Computed values

r²SCAN+rVV10 gives Ca3Mg2Sb4 (C2/m) a fraction of incident sunlight absorbed by an opaque specimen of 66 %, a visible light transmittance of a 10 nm film of 41 %, a spectral extent of optical hyperbolicity of 0.07 eV and an average imaginary part of the interband relative permittivity (800–2500 nm) of 1.8.